DFT results

Crystal  Case  Theory  Remark  net Ru GPC at 200 °C [atoms/nm²]
thermal ALD recipe for Ru on Ru(0001) (pulse order: (EtC6H5)Ru(1,3-chd), HCHO)  doses: 10 Pa for 2 s then 100 Pa for 10 s, with 5 s purges, PhEt: ethylbenzene, chd: 1,3-cyclohexadiene  a mean-field microkinetic model on RPBE//rev-vdW-DF2 (worse than guessing on published processes)  this model missed its lab check; the model has no sink for the precursor's carbon, so any that stays limits growth; no growth of Ru; that may be false, as this functional puts deposition too far uphill  0.00